Computed values

r²SCAN gives Al3Ga5O14Pd (space group No. 1) a K0 of 229 GPa.
r²SCAN gives Ac3GeNaS3 (space group No. 221) a K0 of 57 GPa.